Within r2SCAN meta-GGA, interstitial H near the interface of SiO2 on relaxed Si0.25Ge0.75(001) (1.8 Å into the Si0.25Ge0.75 from interface 2, bonded to 1 Ge + 1 Si at charge +1, bonded to 1 Si at charge -1) (remark: one site in one model; shallow levels aren't counted) is found to have a stable charge across the gap of Si0.25Ge0.75 of -1 e.